Computed values

We ran DFT (r2SCAN) on the point defect Ca_Ge in argutite (GeO2) and found that its number of unpaired electrons in the -1 charge state is 1 and its number of unpaired electrons in the -2 charge state is 0.0. We ran binary-encounter-Bethe (BEB) theory on Hartree-Fock orbitals with an ωB97M-V threshold on gaseous SiMe3(nPr) (name: trimethyl(propyl)silane) (remark: this method missed its lab check) and found that its total electron-impact ionization cross section at the peak is 20.1 Å². When a Ga atom (bonded to 4 O; 2.37 Å from the defect) at interstitial H (charge -1; as a hydroxyl; nearest metals Ga at 2.4 Å, In at 2.6 Å, Ga at 2.7 Å, Ga at 2.9 Å and Ga at 2.9 Å) in non-crystalline In-Ga oxide of metal composition In:Ga = 1:5 is calculated with DFT (r2SCAN) (remark: not checked against measurements; a learned potential made the glass; metals trap two of the electrons, and in HSE06 such forms are almost never as stable as charge +1; without the cell's charged background, about 0.2 eV higher per unit of positive charge; with the core hole its sign may differ), the initial-state ΔBE(Ga 1s) vs. the Ga mean in the defect-free film is 0.31 eV and the change in the atom's initial-state Ga 1s binding energy on introducing the defect is 0.10 eV. When initially bare Si(111), with adatoms and rest atoms (2×2), after adsorbing 10.4 I per nm² (1.53 nm² cell) is calculated with r2SCAN+rVV10 (remark: a rebuilt layer, which a real surface needn't reach), the number of cleaved back bonds in the supercell is 11. We ran r2SCAN+rVV10 on the reaction O-H* + O-ZnMe* → (O)2Zn* + CH4 (later ligand exchange; following O-H* + ZnMe2 → O-ZnMe* + CH4; the grafted Zn is bonded to one O and one OH of the surface) on hydroxylated wurtzite ZnO(0001), with 5.6 bridging OH per nm² (slab area 1.08 nm² per cell) (remark: may be largely strain; the polar slab has an unscreened field) and found that its E_HOMO (slab, vs. vacuum, after reaction, any gas product removed) is -5.01 eV, its slab LUMO energy relative to vacuum after the reaction step (any gaseous product removed) is -3.56 eV and its post-step minus pre-step surface dipole moment per cell (outward positive, any released gas excluded) is 0.04 e Å. We ran r2SCAN+rVV10//rev-vdW-DF2 on the reaction Ru(CH2CHCHCH2)(PhEt)* → Ru(CH2CHCHCH)(PhEt)* + H* on Ru(0001) precovered with 1.3 PhEt per nm² (1.59 nm² cell, PhEt: ethylbenzene) (remark: the same calculation in rev-vdW-DF2 missed its lab check on clean surfaces' barriers) and found that its coverage-induced shift of the transition-state energy from its clean-surface value, both relative to the gas phase is 0.76 eV. When a single N atom adsorbed on W(211) is calculated with DFT-PBEsol, the minimum adatom–W distance in the ground-state adsorption geometry is 1.95 Å, the adatom height at the lowest-energy site, relative to the outermost atom of the clean surface is 0.75 Å, the Bader charge in the ground-state adsorption site is -1.29 e and the absolute Hirshfeld spin moment of the adatom at its most stable site is 0.00 Bohr magnetons. We ran PBEsol ΔSCF on r2SCAN+rVV10 geometries on a Cl atom (in Cl5Ga2; bonded to 2 Ga) of the adsorbed product of the step O-H* + Ga2Cl6 → O-Ga2Cl5* + HCl on hydroxylated α-Al2O3 (0001) facet with bridge-bonded OH at a surface concentration of 15.3/nm² (θ = 0.73 nm⁻²) (remark: its lab check passed, but had no case like this; the product may have lower forms) and found that its Cl 2p3/2 BE (vs. E_vac of the adsorbate-free surface, one-point calibration to experiment) is 203.11 eV. When a nearest-neighbor N_O–Ta_Zr pair in monoclinic ZrO2 (charge -1, spin 1/2, on the O site with 4 Zr at a mean 2.21 Å, about C1 symmetry, nucleus: Zr with 6 O at 2.07 to 2.32 Å and 1 N at 2.19 Å, 3.26 Å from the atom with the most spin) is calculated with PBEsol on HSE06 geometries (remark: hardly checked against measurements for such a metal; the isotropic part is numerically unsure by about 3 MHz; the isotropic part lacks core polarization), the a_iso(⁹¹Zr) is 13.3 MHz. When CH3CH2O(a) → CH3CHO(a) + H(a) on the Ni(111) facet is calculated with rev-vdW-DF2 (remark: this method missed its lab check), the activation energy from the adsorbed reactant is 0.86 eV. We ran r2SCAN on r2SCAN+rVV10 geometries on the reaction Si-O + H2S → Si-SH + H-O of one molecule with one Si-O bond in Si36F8O68 model of FSG (SiOF) containing 7 atom % F (for a single 1.62 Å bond selected for its low transition-state energy, attacked Si coordinated by 1 F and 3 O, leaving O by 2 Si, Si–O–Si angle 122°) (remark: not checked against measurements; the glass is a bond-switching model) and found that its energy of the pre-reaction complex relative to the gas-phase molecule and the bare glass is 0.28 eV. We ran r2SCAN molecular dynamics on the recoil ejection of N from the surface of initially adsorbate-free Mo(100) slab with N added at an areal density of 10.1 nm⁻² (PKA: outermost N with 5 N–Mo bonds to the surface, direction: outward normal, cell: 0.79 nm², temperature: 0 K) (remark: not checked against measurements) and found that its residual outward E_k of escaped N (est., E_recoil = 7.976 eV) is 0.04 eV and its residual outward E_k of escaped N (est., E_recoil = 10.61 eV) is 3.00 eV. We ran RPBE//r2SCAN+rVV10 on the removal of one surface atom as Co(g) on initially bare Si-Co-Si-trilayer-terminated CoSi2(111) after adsorption of 0.9 S per nm² (1.10 nm^2 surface supercell) (remark: not checked against measurements; an upper bound) and found that its lowest-energy removal cost among the sites examined, any ligands taken off the surface is 4.84 eV. When Au on Al's site in Al8SbAs7 (F-43m) (an ordered alloy, on the 16e site with 3 As + 1 Sb neighbours at a mean 2.49 Å) is calculated with DD-RSH-CAM (remark: may be too deep), the 0–0 transition energy for electron capture starting from charge state 0 is 1.15 eV, the lattice reorganization energy λ (e⁻ capture, initial q = 0) is 0.13 eV, the avg. phonon energy (e⁻ capture at q = 0) is 34 meV, the lower-bound Huang-Rhys factor for capture of an electron by the defect with charge 0 is 3.8, the classical CC-diagram barrier to nonradiative electron trapping by a defect of charge 0 is 2.04 eV and the free-to-bound emission peak (radiative electron capture, initial q = 0) is 1.02 eV. We ran hybrid DFT (HSE06) on an N dangling bond back-bonded to two Si with F added, near the interface of Si3N4 with the polar faces of GaN (depth 1.8 Å in a-Si3N4 from interface 2 with the N face (000-1) of GaN) (remark: one site in one model; shallow levels aren't counted; a lower structure may be missing; the passivant doesn't stay bonded at the defect; the defect moves or rebonds away from this site; the carrier is trapped on other atoms nearby) and found that its charge state with minimum formation energy at the GaN VBM is 1 e and its lowest-energy charge state with the Fermi level at the GaN CBM is -2 e. When gaseous BH(OMe)2 (name: dimethoxyborane) is calculated with G0W0@ωB97X-D3(BJ)//ωB97X-D3(BJ), the vertical ionization energy from occupied level 7 (counted from the HOMO, degenerate levels as one) is 15.7 eV, the vertical ionization energy from occupied level 8 (counted from the HOMO, degenerate levels as one) is 16.2 eV, the vertical ionization energy from occupied level 9 (counted from the HOMO, degenerate levels as one) is 16.6 eV, the vertical ionization energy from occupied level 10 (counted from the HOMO, degenerate levels as one) is 17.0 eV and the vertical ionization energy from occupied level 11 (counted from the HOMO, degenerate levels as one) is 18.2 eV. We ran DFT (r2SCAN) on a Ga atom (neighbours O at 1.81, 1.86, 1.87 and 1.88 Å; nearest metal Zn at 3.00 Å; 4.55 Å from the defect) at an O vacancy (charge +1; the missing O was bonded to 2 In and 1 Zn; nearest metals In at 2.1 Å, Zn at 2.4 Å, Zn at 2.8 Å, Zn at 3.7 Å and Ga at 4.0 Å) in amorphous InGaZnO4 of low density (4.75 g/cm³) (remark: a learned potential made the glass; this form is never the stable one in HSE06) and found that its integrated s spin density within the atom's PAW sphere is 0.004 electrons, its p component of the local spin magnetization in the PAW sphere is 0.006 electrons and its d-orbital spin population in the atom's PAW sphere is 0.002 electrons. We ran transition-state theory on ωB97M-V//r2SCAN+rVV10 on the reaction O-ZnEt* + H2O → O-Zn(OH)* + C2H6 (co-reactant's ligand exchange; following O-H* + ZnEt2 → O-ZnEt* + C2H6; the grafted Zn is bonded to one O and one OH of the surface) on hydroxylated monoclinic HfO2(-111) surface with terminal and bridging OH densities of 2.3 and 2.3 nm⁻², respectively (periodic surface cell, 1.31 nm²) (remark: r2SCAN+rVV10 missed its lab check on barriers; a higher saddle may lie on the way) and found that its log10 of the gas-surface reaction rate in s⁻¹ per free site at a reactant gas pressure of 1 Torr and 300 °C is 3.5, its log10 of the gas-surface reaction rate in s⁻¹ per free site at a reactant gas pressure of 1 Torr and 400 °C is 3.3, its log10 k (s⁻¹) for barrier crossing from the adsorbed state, 100 °C is -1.3, its log10 k (s⁻¹) for barrier crossing from the adsorbed state, 200 °C is 1.8, its log10 k (s⁻¹) for barrier crossing from the adsorbed state, 300 °C is 3.8 and its log10 k (s⁻¹) for barrier crossing from the adsorbed state, 400 °C is 5.2. When an unsupported (100) nanosheet comprising 6 cationic layers of antipolar Pbca-Hf0.5Zr0.5O2 (cations ordered in alternating Hf and Zr planes, 1 NH3 added to each face of the 27 Å² surface cell, Miller indices for a 10.0 × 5.2 × 5.1 Å cell) is calculated with r2SCAN on r2SCAN+rVV10 geometries (remark: not checked against measurements; the bare film is only metastable), the E_ads per NH3 on the clean slab (negative if exothermic) is -1.497 eV. We ran a mean-field microkinetic model on RPBE//rev-vdW-DF2 (worse than guessing on published processes) on thermal ALD of Ni2Al3 on Al-terminated Ni2Al3(10-11) from Ni(iPr-dad)2, then AlCl3, then H2 (doses: 10 Pa for 2 s then 100 Pa for 10 s then 100 Pa for 10 s, with 5 s purges, iPr-dad: 1,4-diisopropyl-1,4-diazabutadiene) (remark: this model missed its lab check; the precursor already loosens a ligand as it lands; the model has no sink for the precursor's carbon, so any that stays limits growth; no growth of Ni2Al3; that may be false, as this functional puts deposition too far uphill) and found that its net Al growth per cycle at 100 °C is 0.00 atoms/nm², its net Ni growth per cycle at 100 °C is 0.00 atoms/nm², its net Al growth per cycle at 200 °C is -0.015 atoms/nm², its net Ni growth per cycle at 200 °C is 0.00 atoms/nm², its net Al growth per cycle at 400 °C is -0.026 atoms/nm² and its net Ni growth per cycle at 400 °C is 0.00 atoms/nm². When a surface Ta atom (bonded to 10 Ta, and to Hf of the adsorbate; 0.1 Å below the adsorbate-free surface's top heavy atom) beside the adsorbed product of the step Hf(NMe2)4 → Hf(NMe2)3* + NMe2* on clean Ta(110) (θ = 0.81 nm⁻²) is calculated with r2SCAN ΔSCF on r2SCAN+rVV10 geometries (remark: its lab check passed, but had no case like this; the product may have lower forms), the Ta 4f7/2 BE (vs. E_F, one-point calibration to experiment) is 21.71 eV, the Ta 4f7/2 binding energy shift relative to the substrate peak is 0.14 eV, the Ta 4f7/2 CLS in the initial-state approximation, relative to the substrate peak is 0.16 eV and the final-state contribution to the Ta 4f7/2 core-level shift relative to the substrate peak is -0.02 eV. We ran CCSD(T)//ωB97X-D3(BJ) on the gas-phase dissociative ionization e⁻ + SnMe2(NMe2) → SnMe2⁺ + NMe2 + 2 e⁻ (remark: not checked against measurements) and found that its thermodynamic threshold (T = 0 K) is 9.39 eV. When the reaction NbH3Cp2(g) + 13/3 SiH2I2(g) → NbSi2(s) + cyclo[CH(SiH3)CHCHCHCH](g) + 5/3 CH3CCH(g) + 4/3 SiI2(g) + 1/2 H2(g) + 6 HI(g) is calculated with r2SCAN+rVV10//rev-vdW-DF2 (remark: this method missed its lab check, putting depositions too far uphill), the ΔE_el for the reaction is 7.86 eV, the free energy change of the reaction at 200 °C, 1 bar of each gas is 3.97 eV, the free energy change of the reaction at 300 °C, 1 bar of each gas is 3.22 eV and the free energy change of the reaction at 400 °C, 1 bar of each gas is 2.47 eV. When an In atom (bonded to 6 O; 2.82 Å from the defect) at interstitial H (charge +1; as a hydroxyl; nearest metals Ga at 2.3 Å, In at 2.8 Å, Ga at 3.0 Å, Zn at 3.1 Å and Ga at 3.2 Å) in a-InGaZnO (In:Ga:Zn = 1:4:1) is calculated with DFT (r2SCAN) (remark: such values missed their lab check, which had only other elements; a learned potential made the glass; includes a lasting rearrangement of the glass), the C_Q (e²qQ/h) of ¹¹⁵In is 281 MHz and the electric field gradient asymmetry parameter is 0.63. When the product complex of the gas-phase ligand exchange Al(N(CH3)2)3 + Si2H6 → AlH(N(CH3)2)2 + CH3N(CH3)SiH2SiH3 (singlet) is calculated with PW6B95-D3(BJ)//ωB97X-D3(BJ) (remark: not checked against measurements), the enthalpy minus the summed enthalpies of the isolated reactants, all at 298 K is -56.6 kJ mol⁻¹. When the point defect Pt_i in GaN (charge +3, spin 1/2, about C1 symmetry, nucleus: Ga with 4 N at 1.82 to 2.09 Å and 1 Pt at 2.40 Å, 2.4 Å from the atom with the most spin) is calculated with hybrid DFT (HSE06) (remark: this charge is never the stable one), the ⁶⁹Ga quadrupole coupling constant is -60.6 MHz, the asymmetry parameter η is 0.35, the spin-up minus spin-down electron count in the atom's Voronoi cell is -0.004 electrons, the PAW-sphere s spin population of the atom is -0.002 electrons and the integrated p spin density inside the atomic PAW sphere is -0.001 electrons. We ran DFT (r2SCAN) on an H atom (neighbours In at 1.77 Å (which has 4 O), Zn at 1.92 Å (4 O); nearest O at 2.61 and 2.74 Å) at an O vacancy holding one H (charge +1; as H on metal; the missing O was bonded to 1 In, 1 Ga and 1 Zn; nearest metals In at 1.7 Å, Zn at 2.1 Å, Ga at 2.4 Å, In at 3.2 Å and In at 3.4 Å) in a-InGaZnO (In:Ga:Zn = 2:3:1) (remark: such values missed their lab check, which had only other elements; a learned potential made the glass; includes a lasting rearrangement of the glass) and found that its C_Q(²H) is 0.052 MHz and its electric field gradient asymmetry parameter is 0.37. We ran r2SCAN+rVV10 on Mn substituting for Al at the coincidence interface of Al-terminated θ-CuAl2(001) with two sheets of graphene (one solute atom per 1.08 nm², matched at 3:20 surface cells, rotated by 15°, graphene strained by 3.5% and -0.4%) (remark: not checked against measurements; an idealized interface, with no sites tried inside the graphene) and found that its segregation energy at the most stable site, relative to a substitutional site in bulk CuAl2 (negative = favorable segregation) is 0.04 eV. We ran transition-state theory on r2SCAN+rVV10 on one NH3 molecule in amorphous SiO_x network with stoichiometry x = 1.75 (represented by Si40O70) (at one cell's bottleneck, in a ring of 7 Si and 6 O atoms, centred 2.39 Å from the nearest atom of the undisturbed glass, closest contact H to O 2.02 Å) (remark: not checked against measurements; the glass is a bond-switching model; uncertain by an order of magnitude or more; a real film may be far more permeable) and found that its log₁₀ gas permeability in mol·m/(m²·s·Pa), that cell, dilute limit, 200 °C is -19.3, its log₁₀ gas permeability in mol·m/(m²·s·Pa), that cell, dilute limit, 400 °C is -18.1 and its log₁₀ gas permeability in mol·m/(m²·s·Pa), that cell, dilute limit, 900 °C is -16.6. When the reaction Al(N(CH3)2)(hfac)* → Al(N(CH3)2)* + hfac* on Al/Cu-terminated η2-CuAl(001) (axes b < c < a) (hfac: hexafluoroacetylacetonate) is calculated with RPBE//rev-vdW-DF2 (remark: the barrier may be too low, as DFT didn't follow the whole path), the activation energy from the adsorbed reactant is 1.44 eV. We ran LAK on r2SCAN geometries on an O atom (bonded to 2 In and 1 Ga; to 3 In and 1 Ga without the defect; 2.19 Å from the defect) at interstitial H (charge -1; as a hydroxyl; nearest metals In at 2.6 Å, In at 2.6 Å, Ga at 2.8 Å, Ga at 2.9 Å and In at 2.9 Å) in non-crystalline In-Ga oxide of metal composition In:Ga = 2:1 (remark: such values missed their lab check; a learned potential made the glass; it may ionize in a larger cell; metals trap two of the electrons, and in HSE06 such forms are almost never as stable as charge +1; includes a lasting rearrangement of the glass) and found that its ¹⁷O quadrupole coupling constant (C_Q) is 4.15 MHz. When an Al atom (bonded to 3 Cl, and to 2 N of the surface) of intact adsorbed AlCl3 on NH2/H-terminated AlN(10-10) (one NH2 on each top-layer Al, one H on each top-layer N) (θ = 1.08 nm⁻²) is calculated with HSE06 ΔSCF on r2SCAN+rVV10 geometries (remark: not checked against measurements), the Al 2p3/2 CLS relative to Al coordinated to 3 Cl in an isolated AlCl3 molecule is -4.26 eV.